Simulation summary

crystal & symmetry & case & theory & computed widest gap near the Fermi level [eV] & computed gap between filled and empty levels [eV] \\
\hline
Be₃ZnS₂Se₂ & No. 35 & sulfur-site bromine, site fraction 1/8 & DFT (r2SCAN) & 2.974 & 0.000 \\